| compound | symmetry | theory | formation enthalpy [eV/atom] |
|---|---|---|---|
| perovskite KNiF3 | - | r2SCAN+rVV10 | -2.7 |
| hexagonal ThSe2 | P-62m, no. 189 | r2SCAN+rVV10 | -2.0 |